Computed values

1. lead niobium oxide PbNb<sub>8</sub>O<sub>14</sub> (Pbam): r2SCAN net magnetization 0.00 Bohr magnetons per atom
2. NaSiS2 (P2/m): r2SCAN+rVV10 net magnetization 0.00 Bohr magnetons per atom
3. titanium tantalum carbide TiTa<sub>2</sub>C<sub>3</sub> (Immm): r2SCAN net magnetization 0.00 Bohr magnetons per atom
4. lanthanum zirconium sulfide LaZr<sub>4</sub>S<sub>8</sub> (R-3m): r2SCAN net magnetization 0.00 Bohr magnetons per atom